Calculated properties

a-InGaZnO4 at a low density of 5.53 g/cm³, O atom (bonded to 2 In and 2 Zn at 1.91 to 2.29 Å), undefected host, quenched structure no. 1 by LAK on r2SCAN geometries (remark: such values missed their lab check; a learned potential made the glass) => ¹⁷O quadrupole coupling constant (C_Q) -1.89 MHz